Calculated properties

PET-OMAD-S+D3(BJ) (machine-learned potential) predicts that C14H12N2O4 in P-1, No. 2 (+1.6% biaxial strain in the (001) plane) has an energy relative to the unstrained cell of 0.191 meV/atom and a mean in-plane stress, positive in tension of 0.168 GPa.
EAM (force field) predicts that Ta5Ag3 in C2/m, No. 12 (+0.8% biaxial strain in the (010) plane) has an energy relative to the unstrained cell of 1.641 meV/atom and a mean in-plane stress, positive in tension of 1.776 GPa.
LDA predicts that InF3 (indium fluoride) in R-3c, No. 167 (+1.5% biaxial strain in the (0001) plane) has an energy relative to the unstrained cell of 0.217 meV/atom and a mean in-plane stress, positive in tension of 0.316 GPa.
rev-vdW-DF2 predicts that W3MoSe6Te2 in Pmm2, No. 25 (+2.25% shear strain between [010] and [001]) has an energy relative to the unstrained cell of 0.587 meV/atom and a shear stress of 0.376 GPa.
CHGNet 0.3.0 (machine-learned potential) predicts that CrPd6In in P4/mmm (+1% uniaxial strain along [100]) has an energy relative to the unstrained cell of 0.208 meV/atom and a uniaxial stress, positive in tension of 0.418 GPa.
MACE-MPA-0 (machine-learned potential) predicts that Rb2MgMnF6 in P4/mmm (+1.5% biaxial strain in the (001) plane) (remark: not the ground state) has an energy relative to the unstrained cell of 2.362 meV/atom and a mean in-plane stress, positive in tension of 1.611 GPa.
PET-OMat-S+D3(BJ) (machine-learned potential) gives N in P63/mmc (-1% biaxial strain in the (0001) plane) an energy relative to the unstrained cell of 0.059 meV/atom and a mean in-plane stress, positive in tension of -0.075 GPa.
MS2 predicts that rock salt yttrium nitride in Fm-3m, No. 225 (+1.5% uniaxial strain along [001]) has an energy relative to the unstrained cell of 2.768 meV/atom and a uniaxial stress, positive in tension of 4.139 GPa.
PET-OMat-S (machine-learned potential) gives HfFe6Ge6 in P6/mmm, No. 191 (-0.8% biaxial strain in the (10-10) plane) an energy relative to the unstrained cell of 1.323 meV/atom and a mean in-plane stress, positive in tension of -1.908 GPa.
r²SCAN gives Mn2Co21B6 in Fm-3m, No. 225 (+1.5% biaxial strain in the (001) plane, other dimensions held) (remark: doubtful) an energy relative to the unstrained cell of 6.220 meV/atom and a mean in-plane stress, positive in tension of 6.787 GPa.
rigid-ion Morse (force field) gives BaCu2O2 in I41/amd, No. 141 (-3% biaxial strain in the (110) plane) (remark: doubtful: it relaxed to a cell whose proportions differ from the given one's by over 8%) an energy relative to the unstrained cell of 7.766 meV/atom and a mean in-plane stress, positive in tension of -2.617 GPa.
PET-OMat-S (machine-learned potential) predicts that Y9Al3SO2 in P-3m1 (+0.75% uniaxial strain along [0001]) has an energy relative to the unstrained cell of 0.359 meV/atom and a uniaxial stress, positive in tension of 0.663 GPa.
MACE-MPA-0 (machine-learned potential) gives CdSnAsSb in Cc, No. 9 (+1% uniaxial strain along [001]) an energy relative to the unstrained cell of 0.351 meV/atom and a uniaxial stress, positive in tension of 0.343 GPa.
PET-MAD-S 1.6 (machine-learned potential) gives A15 V3Au (+0.75% biaxial strain in the (111) plane) an energy relative to the unstrained cell of 0.968 meV/atom and a mean in-plane stress, positive in tension of 1.420 GPa.
r2SCAN+D3(BJ) gives LuHI2 in P63/mmc, No. 194 (-0.8% uniaxial strain along [11-20]) an energy relative to the unstrained cell of 0.533 meV/atom and a uniaxial stress, positive in tension of -0.699 GPa.
PET-MAD-S 1.6 (machine-learned potential) predicts that ordered Ga0.75Al0.25N in P3m1, No. 156 (+1.6% uniaxial strain along [0001], other dimensions held) has an energy relative to the unstrained cell of 3.443 meV/atom and a uniaxial stress, positive in tension of 6.048 GPa.